Simulation summary

bcc copper, (110) slab by r²SCAN -> γ_surf 1.62 J m⁻² [observed: Cu (Fm-3m): mean surface energy = 1.67 J/m² (near melting point)]